When SrLa3Au2 (Pmc21) is calculated with r²SCAN, the resistivity times mean free path along worst axis is 33.4 ×10⁻¹⁶ Ω m².